Simulation summary

Calculations on CdPdSm in P$\bar{6}$2m with r2SCAN yield a calculated density of 9.16 g cm⁻³, an energy above the convex hull of competing phases of -11 meV/atom and a DOS at E$_F$ of 0.66 per eV per atom.
Calculations on Al$_4$MgBa$_2$Si in P4mm with PBE yield a calculated density of 3.52 g cm⁻³, an E$_{coh}$ per atom of 3.25 eV atom⁻¹ and a DOS at E$_F$ of 0.22 per eV per atom.
Calculations on Al$_2$SrTe$_4$ in I422 with r2SCAN+rVV10 yield a calculated density of 4.68 g cm⁻³, an energy above the convex hull of competing phases of 14 meV/atom and an E$_{coh}$ per atom of 3.76 eV atom⁻¹.
Calculations on OsScP in P$\bar{6}$2m with r2SCAN yield a calculated density of 9.86 g cm⁻³, an energy above the convex hull of competing phases of 38 meV/atom, an E$_{coh}$ per atom of 6.27 eV atom⁻¹ and a DOS at E$_F$ of 0.31 per eV per atom.
With r2SCAN, we obtain for LaNi2Ge2 in I4/mmm a calculated density of 7.70 g cm⁻³, an energy above the convex hull of competing phases of -25 meV/atom, an E$_{coh}$ per atom of 4.90 eV atom⁻¹ and a DOS at E$_F$ of 0.79 per eV per atom.
Experimentally, Ni2CuS4 (Fd-3m) has a density of 4.76 g/cm³ (fletcherite). With PBE, we obtain for spinel Ni$_2$CuS$_4$ a calculated density of 4.65 g cm⁻³, an E$_{coh}$ per atom of 3.93 eV atom⁻¹ and a DOS at E$_F$ of 0.64 per eV per atom.
With r2SCAN+rVV10, we obtain for YbGeTe2 in Fd-3m a calculated density of 7.19 g cm⁻³ and an E$_{coh}$ per atom of 3.69 eV atom⁻¹.
In experiments on SrO2 (I4/mmm), the density is 4.71 g/cm³ (tetragonal, X-ray density). Calculations on SrO$_2$ in I4/mmm with r2SCAN yield a calculated density of 4.76 g cm⁻³, an energy above the convex hull of competing phases of 9 meV/atom and an E$_{coh}$ per atom of 4.58 eV atom⁻¹.
Measurements on LaLiCs2Cl6 (elpasolite, Fm-3m) find a density of 3.3 g/cm³ (single crystal, Ce-doped). With r2SCAN+rVV10, we obtain for elpasolite LaLiCs$_2$Cl$_6$ a calculated density of 3.47 g cm⁻³, an energy above the convex hull of competing phases of 14 meV/atom and an E$_{coh}$ per atom of 4.06 eV atom⁻¹.
Calculations on Ba2ScInO5 in Pmc21 with r2SCAN yield a calculated density of 5.94 g cm⁻³, an energy above the convex hull of competing phases of 15 meV/atom and an E$_{coh}$ per atom of 5.61 eV atom⁻¹.
Calculations on Cs2Li3InO4 in P42/nnm with r2SCAN yield a calculated density of 4.79 g cm⁻³ and an E$_{coh}$ per atom of 3.71 eV atom⁻¹.
Calculations on AgBiSbTe4 in R3m with r2SCAN+D4 yield a calculated density of 7.36 g cm⁻³ and a DOS at E$_F$ of 0.53 per eV per atom.
Calculations on ZrAsTe in Immm with r2SCAN+rVV10 yield a calculated density of 7.15 g cm⁻³, an energy above the convex hull of competing phases of -11 meV/atom, an E$_{coh}$ per atom of 4.88 eV atom⁻¹ and a DOS at E$_F$ of 0.09 per eV per atom.
With r2SCAN+rVV10, we obtain for MoSi2-type PdTi$_2$ a calculated density of 7.09 g cm⁻³, an energy above the convex hull of competing phases of -31 meV/atom, an E$_{coh}$ per atom of 5.21 eV atom⁻¹ and a DOS at E$_F$ of 0.57 per eV per atom.
Calculations on FeDySi in P4/nmm with r2SCAN yield a calculated density of 7.58 g cm⁻³, an energy above the convex hull of competing phases of 48 meV/atom and a DOS at E$_F$ of 0.81 per eV per atom.
Calculations on Ac$_3$Ba in Pm$\bar{3}$m with PBE yield a calculated density of 7.12 g cm⁻³, an energy above the convex hull of competing phases of 74 meV/atom, an E$_{coh}$ per atom of 3.16 eV atom⁻¹ and a DOS at E$_F$ of 2.08 per eV per atom.
Calculations on BaK$_3$H$_5$ in P$\bar{3}$m1 with r2SCAN yield a calculated density of 2.19 g cm⁻³, an energy above the convex hull of competing phases of 24 meV/atom and an E$_{coh}$ per atom of 2.19 eV atom⁻¹.
Calculations on BiBaO$_2$Cl in Cmcm with r2SCAN yield a calculated density of 6.21 g cm⁻³, an energy above the convex hull of competing phases of -57 meV/atom and an E$_{coh}$ per atom of 4.48 eV atom⁻¹.
With r2SCAN+D4, we obtain for ScSiTe in P4/nmm a calculated density of 5.25 g cm⁻³, an energy above the convex hull of competing phases of 194 meV/atom and a DOS at E$_F$ of 0.45 per eV per atom.
With r2SCAN, we obtain for Pt$_{19}$Hf$_5$ in P$\bar{6}$2m a calculated density of 19.88 g cm⁻³, an energy above the convex hull of competing phases of 49 meV/atom, an E$_{coh}$ per atom of 6.75 eV atom⁻¹ and a DOS at E$_F$ of 0.48 per eV per atom.
With r2SCAN+rVV10, we obtain for Tc$_2$WAs in Fm$\bar{3}$m a calculated density of 12.97 g cm⁻³, an E$_{coh}$ per atom of 6.06 eV atom⁻¹ and a DOS at E$_F$ of 0.486 per eV per atom.
Experiment gives AlCuTe2 (I-42d) a density of 5.5 g/cm³ (chalcopyrite). Calculations on chalcopyrite AlCuTe$_2$ with r2SCAN yield a calculated density of 5.24 g cm⁻³ and an E$_{coh}$ per atom of 3.43 eV atom⁻¹.
Calculations on ZrCl in P$\bar{3}$m1 with optB86b-vdW yield a calculated density of 4.79 g cm⁻³, an energy above the convex hull of competing phases of 50 meV/atom and a DOS at E$_F$ of 0.70 per eV per atom.
Calculations on NiWSi in Cmcm with r2SCAN yield a calculated density of 12.36 g cm⁻³, an energy above the convex hull of competing phases of -76 meV/atom, an E$_{coh}$ per atom of 6.18 eV atom⁻¹ and a DOS at E$_F$ of 0.42 per eV per atom.